Crystal, Symmetry, Case, Theory, Remark, Energy relative to the zinc blende structure [meV/atom]
BP, No. 194, -, PET-OMAD-S (machine-learned potential), -, 1144
4H-ZnS, -, P63mc before relaxation, PET-OMAD-S (machine-learned potential), -, 1.04
8H-SiC, -, P63mc (form 1) before relaxation, GFN1-xTB (tight binding), -, 10.71
BN, P-6m2, started as P-6m2, LDA, doubtful: it includes the strain energy of another functional's geometry, 61.39
ZnSe, P63/mmc, -, r²SCAN+rVV10, doubtful: it includes the strain energy of another functional's geometry, 303.8
HgS, No. 152, -, PET-OMAD-S (machine-learned potential), -, 110.9